Simulation summary

HSE06 run on Cu3Sn (P63/mmc), Ge substituting for Sn, 1 in 6 finished: density of states within about 0.4 eV of the Fermi level = 0.231 states/eV per atom
r2SCAN run on CaYAuSn (F-43m), (110) surface, 10.3 Å film (remark: doubtful) finished: density of states within about 0.2 eV of the Fermi level = 0.251 states/eV per atom
r2SCAN run on Ti2CGe (R-3m, #166), neutral Ge antisite on the Ti site (GeTi), 28-atom cell finished: density of states within about 0.4 eV of the Fermi level = 0.443 states/eV per atom
r2SCAN run on MnPd2O6 (P-31m), sheet, 2 layers finished: largest spin moment on one atom = 2.874 μB
r2SCAN run on (101)-oriented Ta4IrCo surface (P4/mcc, #124), 5.9 Å film finished: mean distance to the nearest neighbour = 2.536 Å, distance between the film's outermost nuclei = 4.297 Å, shortest distance between two atoms = 2.412 Å
r2SCAN run on HfZrSn (P4/nmm), (100) surface, 8.2 Å film finished: computed band gap = 0.00 eV
mBEEF run on Nb3SnS6 (P6_322, #182), neutral Nb self-interstitial (Nb_i), 40-atom cell, from the pure elements (remark: doubtful: it includes the strain energy of another functional's geometry) finished: defect formation energy = 1.52 eV
r2SCAN run on (010)-oriented Mg2Pt3Al surface (Cmmm, #65), 12.3 Å film finished: work function = 4.56 eV
HSE06 run on (101)-oriented Au8Al surface (I4/mmm, #139), 10.8 Å film finished: density of states within about 0.2 eV of the Fermi level = 0.285 states/eV per atom
optB88-vdW run on MoO3-II (P2_1/m, #11), Y substitutional on Mo (YMo), 1 in 8 (remark: doubtful: it includes the strain energy of another functional's geometry) finished: substitution energy = 2.02 eV
r2SCAN run on (100)-oriented TaIr2Cu surface (I4/mmm, #139), 4.0 Å film finished: surface energy = 2.91 J/m2
PBEsol run on AgZnTe2, (110) film, about 9 Å thick finished: density of states within about 0.2 eV of the Fermi level = 0.630 states/eV per atom
HSE06 run on In2GaBSb4 (Pmm2, #25), Pb substitutional on In (PbIn), 1 in 8 (remark: doubtful: it includes the strain energy of another functional's geometry) finished: substitution energy = 1.26 eV
DD-PBE0 run on 8H-SiC (P6_3mc, #186), Fe substitutional on Si (FeSi) (site 1 of 4), 3.12% Fe finished: computed widest gap near the Fermi level = 2.025 eV, computed gap between filled and empty levels = 2.025 eV; vs experimental value: undoped SiC (8H, P63mc): band gap = 2.86 eV (indirect, exciton gap)
PBEsol run on (010)-oriented ScZrZn2 surface (Cmcm, #63), 4.7 Å film finished: density of states within about 0.2 eV of the Fermi level = 1.466 states/eV per atom
r2SCAN run on SrLaCu2As2 (P-3m1, #164), Ta substitutional on Sr (TaSr), 1 in 4 finished: substitution energy = 4.98 eV
HSE06 run on Pb4CdSTe4 (P-1, #2), neutral Pb-site vacancy (VPb) (next to 3 S and 3 Te), 30-atom cell finished: computed widest gap near the Fermi level = 1.240 eV, computed gap between filled and empty levels = 0.000 eV
r2SCAN run on MgCd2STe2 (Cm), (010) surface, 4.4 Å film finished: electron affinity = 3.21 eV
PBEsol run on Cd2Mg3ZnS6 (Pm, #6) finished: density = 3.386 g/cm³, mean distance to the nearest neighbour = 2.419 Å, lattice constant a = 6.961 Å, lattice constant b = 4.010 Å, lattice constant c = 10.03 Å, β of the conventional cell = 103.4 °
r2SCAN run on Mn3FeCo4 (P4/mmm, #123), neutral Mn antisite on the Fe site (MnFe), 32-atom cell finished: density of states within about 0.4 eV of the Fermi level = 0.696 states/eV per atom, spin polarisation near the Fermi level = 56.43 %, net spin moment of the cell = 67.49 μB, largest spin moment on one atom = 3.149 μB
DSH run on SnGeSi2O8 (P-4, #81) finished: computed widest gap near the Fermi level = 8.445 eV, computed gap between filled and empty levels = 8.445 eV
SCAN+rVV10 run on FeIr3 (Pm-3m, #221), Mg substitutional on Fe (MgFe), 1 in 8 finished: density of states within about 0.4 eV of the Fermi level = 0.906 states/eV per atom, spin polarisation near the Fermi level = 28.82 %, largest spin moment on one atom = 3.168 μB
r²SCAN+SOC run on Mn5Si3-type Y5Si3, Rh substitutional on Si (RhSi), 1 in 12 (remark: doubtful: it includes the strain energy of another functional's geometry) finished: substitution energy = 0.69 eV
PET-OMat-S (machine-learned potential) run on Mg2Ga2Al3 (C2/m, #12) finished: volume = 18.8 Å³/atom
MACE-MPA-0 (machine-learned potential) run on LaRhGeO (P4/nmm) finished: volume = 18.3 Å³/atom
r²SCAN+SOC run on Ag5Cu2 (R-3m) finished: density of states within about 0.2 eV of the Fermi level = 0.267 states/eV per atom
HSE06 run on Ge2Bi2Se5, Br substitutional on Se (BrSe) (next to 3 Bi) in a sheet, 5% Br (remark: doubtful: the cells may differ in a second way, such as a distortion that only some of them made, so their differences needn't come from the stated change) finished: work function = 4.18 eV
PBEsol run on W2Mo8AlNi (P-1) finished: bulk modulus = 257 GPa
HSE06 run on NbRh (P2/m, #10), Au substitutional on Rh (AuRh) (site 2 of 2), 1 in 12 finished: density of states within about 0.4 eV of the Fermi level = 0.686 states/eV per atom
PET-MAD-S 1.6 (machine-learned potential) run on TiMo2 (P-3m1, #164) finished: energy of formation = -0.17 eV/atom
r2SCAN run on eulytite (Bi4Si3O12), vanadium substitutional on Si, 1 in 6 finished: substitution energy = 1.67 eV
PBEsol run on Ti3Nb2C2N3 (I4/mmm, #139), B substitutional on N (BN) (next to 2 Nb and 4 Ti), 1 in 15 finished: density of states within about 0.4 eV of the Fermi level = 0.372 states/eV per atom